First-principles data

[PBE] rhombohedral AlIn2O6Sc in R3 (remark: doubtful: it includes the strain energy of another functional's geometry): alloy formation enthalpy from the R3 parent compounds ScIn3O6 and ScAl3O6 = 31.08 meV/atom